Calculated properties

## Li2MgTiO4 in I-4m2, neutral O vacancy (6-fold site), 40-atom cell, from the pure elements
r2SCAN+D3(BJ) results
defect formation energy: 6.44 eV

## Zr$_{2}$CoAl$_{8}$ in P4/mmm, neutral Al vacancy (site 2 of 3), 33-atom simulation cell, with respect to the elemental phases
GGA-PBEsol results
defect formation energy: 1.56 eV

## Ir2Ni in Pnma, neutral Ni vacancy, 24-atom cell, Ir-rich
GGA-PBEsol results
defect formation energy: 2.03 eV

## CaBi in P4/mmm, neutral Bi vacancy, 32-site supercell, μ_Bi at the Bi-rich limit
GGA-PBEsol results
remark: doubtful
defect formation energy: 1.19 eV

## BaOsBiO$_{6}$ in P312, neutral native Bi interstitial, 27-atom simulation cell, with respect to the elemental phases
SevenNet-0 (machine-learned potential) results
defect formation energy: 0.33 eV

## Li$_{2}$AgBiCl$_{6}$ in R3, neutral antisite Bi on the Li sublattice (site 2 of 2), 30-atom simulation cell, with respect to the elemental phases
vdW-DF3-opt2 results
remark: doubtful: it includes the strain energy of another functional's geometry
defect formation energy: 3.52 eV

## KCuS in P6$_{3}$/mmc, neutral S vacancy, 24-atom simulation cell, with respect to the elemental phases
r2SCAN+D3(BJ) results
defect formation energy: 4.05 eV

## ScRh2Si in I4/mmm, neutral Sc-on-Rh antisite, 32-atom cell, from the pure elements
r2SCAN+SOC results
remark: doubtful: it includes the strain energy of another functional's geometry
defect formation energy: 1.76 eV

## AgCu$_{2}$ in I4/mmm, neutral antisite Ag on the Cu sublattice, 27-site supercell, μ_Cu at the Cu-rich limit
SevenNet-l3i5 (machine-learned potential) results
defect formation energy: -0.10 eV

## CaScCuS$_{2}$Te in Cmcm, neutral antisite Te on the S sublattice, 36-atom simulation cell, with respect to the elemental phases
PET-MAD-S 1.6+D3(BJ) (machine-learned potential) results
defect formation energy: 1.35 eV

## SrCu$_{3}$O$_{4}$ in Pm$\bar{3}$n, neutral interstitial F, 32-atom simulation cell, with respect to the elemental phases
GGA-PBEsol results
defect formation energy: -0.35 eV

## VW$_{2}$B$_{2}$ in P4/mbm, neutral interstitial H, 30-atom simulation cell, with respect to the elemental phases
HSE06 hybrid DFT results
remark: doubtful: it includes the strain energy of another functional's geometry
defect formation energy: 0.97 eV

## BaZnAlSi$_{2}$ in I$\bar{4}$m2, neutral Al vacancy, 25-atom simulation cell, with respect to the elemental phases
r2SCAN+SOC results
defect formation energy: -0.34 eV

## FePt$_{4}$PdP in P4/mmm, neutral Pd vacancy, 28-atom simulation cell, with respect to the elemental phases
r2SCAN meta-GGA results
remark: not the ground state
defect formation energy: 1.49 eV

## ICl (iodine(I) chloride) in Cm, neutral I vacancy (next to 1 Cl and 1 I), 32-site supercell, μ_I at the I-rich limit
rVV10 results
defect formation energy: 1.15 eV

## Cd2ZnSSe2 in P3m1, neutral Cd vacancy (site 2 of 4), 36-atom cell, from the pure elements
mBEEF results
remark: doubtful: it includes the strain energy of another functional's geometry
defect formation energy: 4.28 eV

## ScZr$_{3}$Sn$_{2}$ in P$\bar{4}$m2, neutral Sn vacancy, 24-atom simulation cell, with respect to the elemental phases
r2SCAN meta-GGA results
defect formation energy: 4.04 eV

## Ta2Nb2VN5 in P-6m2, neutral N interstitial, 40-atom cell, from the pure elements
PET-OMAD-S (machine-learned potential) results
defect formation energy: 3.59 eV

## Cs$_{2}$PdSeTe in Imm2, neutral interstitial Cu, 35-atom simulation cell, with respect to the elemental phases
r2SCAN meta-GGA results
defect formation energy: 2.04 eV

## TiCu$_{9}$In$_{2}$ in C2/m, neutral antisite Cu on the In sublattice, 36-atom simulation cell, with respect to the elemental phases
r2SCAN meta-GGA results
defect formation energy: 0.56 eV

## PtAgBi$_{6}$ in R$\bar{3}$, neutral antisite Bi on the Ag sublattice, 32-atom simulation cell, with respect to the elemental phases
PET-OMAD-S (machine-learned potential) results
defect formation energy: 0.16 eV

## CaFe4Al8 in C2/m, neutral B interstitial, 26-atom cell, from the pure elements
r2SCAN meta-GGA results
remark: doubtful: it includes the strain energy of another functional's geometry
defect formation energy: 1.87 eV

## MgTiPdIn in P4mm, neutral Mg vacancy, 32-atom simulation cell, with respect to the elemental phases
HSE06 hybrid DFT results
remark: doubtful: it includes the strain energy of another functional's geometry
defect formation energy: 1.30 eV

## rhombohedral Sr2ScRuO6 in R-3, O_{i}^{0}, 30-atom supercell, elemental reference states
GGA-PBEsol results
remark: not the ground state
defect formation energy: 1.28 eV